## tetragonal CrRu2ZnN [P4/mmm]
HSE06 hybrid DFT results
computed electronic band gap: 0.00 eV

## Yb4Sb2O [I4/mmm], on the lattice of Yb4As2O
PBE0 results
remark: 4f levels left out
computed electronic band gap: 1.33 eV

## orthorhombic AgCuZnSnTe4 [Aem2]
HSE06 hybrid DFT results
computed electronic band gap: 0.21 eV

## Ta4AuHgC2 [P-6m2]
WC results
computed electronic band gap: 0.00 eV